Calculated properties

Crystal & Symmetry & Case & Theory & Result \\
\hline
IrO2 & P42/mnm & rutile-type structure, in shear on (110) along [001], other stresses relaxed & r²SCAN & minimum eigenvalue of the acoustic tensor at 21% shear strain 31.3 GPa; minimum eigenvalue of the acoustic tensor at 28% shear strain 8.0 GPa \\
CdTe & F-43m & in uniaxial strain normal to (100), lateral lattice held & r²SCAN & minimum eigenvalue of the acoustic tensor at 24% tensile strain 4.1 GPa \\